DFT results

PBEsol+D3(BJ) predicts that the neutral point defect O$_\text{i}$ in BeH$_2$ (beryllium hydride) (No. 122) (48-atom cell, from the pure elements) (remark: doubtful: it includes the strain energy of another functional's geometry) has a defect formation enthalpy ΔH$_f$ of -4.1 eV.
r²SCAN gives Mn substituting for Cr (site 2 of 3) in Cr3WMo2C6 (P3m1) (8.33% Mn) a density of electronic states g(E) within roughly 0.4 eV on either side of the Fermi level of 0.269 states/eV per atom.
LDA gives As5 Ga7 P2 (No. 119) a calculated maximum gap around the Fermi energy of 0.644 eV and a calculated gap between the highest occupied and lowest unoccupied levels of 0.644 eV.
r²SCAN+rVV10 gives the neutral point defect V$_\text{Se}$ (7-fold site) in Co1 Na6 Se4 (No. 186) (44-atom cell) (remark: doubtful) a total magnetic moment per cell of 11.95 μ_B.
BEEF-vdW gives the ordered CoGe$_{0.2}$Si$_{0.8}$(110) surface (No. 83) (4.5 Å film) (remark: doubtful: it includes the strain energy of another functional's geometry) a γ$_{surf}$ of 2.1 J/m2.
GGA-PBEsol gives the neutral point defect Ta$_\text{Nb}$ in C1 N4 Nb1 Ta4 (No. 156) (40-atom cell) a density of electronic states g(E) within roughly 0.4 eV on either side of the Fermi level of 0.312 states/eV per atom.
r²SCAN gives Hf substituting for La in LaAl3O6 (C2/c) (1 in 4) a total magnetic moment per cell of 1 μ_B.
r²SCAN gives Nb1 O4 V1 (No. 63) (remark: doubtful) an average distance from Nb to its 4 nearest neighbors of 1.860 angstrom.
GGA-PBEsol predicts that the Ba1 Ca1 Cd1 Sb2(100) surface (No. 36) (9.4 Å film) has a valence band maximum below the vacuum level of 3.8 eV.
TM predicts that the Ag1 I2 Rb1(100) surface (No. 119) (9.0 Å film) has a valence band maximum below the vacuum level of 5.3 eV.
GGA-PBEsol gives the neutral point defect Te$_\text{Se}$ (site 4 of 8) in a sheet of ordered MoSe$_{1.6}$Te$_{0.4}$ (30-atom cell, from the pure elements) a defect formation enthalpy ΔH$_f$ of 0.7 eV.
PET-OMAD-S (machine-learned potential) predicts that Bi1 Hf1 Sb1 Zr1 (No. 164) (remark: without LO-TO splitting) has a highest phonon wavenumber at q = 0 (without LO–TO splitting) of 226 cm-1.
SevenNet-0 (machine-learned potential) gives HfZr2 (P6/mmm) an E$_{form}$ of 0.0 eV per atom.
r²SCAN predicts that Si3C2Ge (Pmn21) has a lattice parameter a of 3.121 angstrom, a cell length b of 10.79 angstrom, a lattice parameter c of 4.567 angstrom, a density of 3.905 g/cm^3, an average nearest-neighbor distance of 1.977 angstrom and a shortest interatomic contact of 1.890 angstrom.
PBE0 predicts that fergusonite lutetium tantalate (No. 15) has a calculated maximum gap around the Fermi energy of 6.513 eV and a calculated gap between the highest occupied and lowest unoccupied levels of 6.513 eV.
r²SCAN predicts that the point defect Hf$_\text{Zr}$ in Fe1 Mn1 P2 Zr1 (No. 119) (1 in 5) has a substitution energy of 0.3 eV.
AK13 predicts that Al substituting for B in MnB2TiO6 (R-3) (12.5% Al) has a total magnetic moment per cell of 20 μ_B and a largest single-site spin moment (m$_{max}$) of 4.662 μ_B.
r²SCAN predicts that the Bi1 In2 Ti5(100) surface (No. 139) (4.2 Å film) has a density of electronic states g(E) within roughly 0.2 eV on either side of the Fermi level of 1.025 states/eV per atom.
r²SCAN+D3(BJ) predicts that the point defect N$_\text{Se}$ (site 1 of 2) in Pt3 S2 Se2 Te2 (No. 156) (1 in 8) has a lattice parameter a of 3.755 angstrom, a lattice parameter c of 15.34 angstrom, an average of the 3 shortest interatomic distances from the doping site of 2.218 angstrom and a change in cell volume per atom of -2.168 %.
MACE-MPA-0 (machine-learned potential) predicts that CrFe8Ge3 (C2) (far pair) (remark: doubtful: the cell, or its vacuum, may be too small for this result) has a pair association energy (negative favors association) of 0.001 eV.
PBEsol+DMFT gives the point defect Nb$_\text{Si}$ (site 2 of 4) in 8H-silicon carbide (No. 186) (12.5% Nb) a maximum long-time d-shell magnetic moment in the paramagnetic phase of 0.169 μ_B and a largest equal-time local magnetic moment of any d shell of 1.637 μ_B.
r²SCAN predicts that Pd2 Ti1 (No. 12) has a lattice parameter a of 4.601 angstrom, a cell length b of 8.642 angstrom, a lattice parameter c of 3.074 angstrom, a density of 9.510 g/cm^3, an average nearest-neighbor distance of 2.674 angstrom and an average distance from Ti to its 12 nearest neighbors of 2.789 angstrom.
r²SCAN+SOC gives Au4 Mg2 Sn1 (No. 12) a density of electronic states g(E) within roughly 0.4 eV on either side of the Fermi level of 0.292 states/eV per atom.
N12 predicts that the Hf2 N1 Zr1(100) surface (No. 65) (4.8 Å film) has a calculated band gap E$_g$ of 0.0 eV.